DFT results

crystal  symmetry  case  theory  remark  result
In₃Te₄  R-3m, rhombohedral  -0.75% uniaxial strain along [1-100]  rVV10  without LO-TO splitting  highest zone-center phonon frequency 140 cm⁻¹
BaBi₅  C2/m, monoclinic  -  vdW-DF3-opt2  -  density of states within about 0.4 eV of the Fermi level 0.548 states/eV per atom
Ti₄W  I4/m, tetragonal  -  r²SCAN+rVV10  -  volume 17 Å³ per atom
Nb2Pd  Fmmm  -1% biaxial strain in the (100) plane  r2SCAN meta-GGA  -  longest distance from Nb to its first shell of neighbours 3.107 Å; strain normal to the (100) plane 1.499 %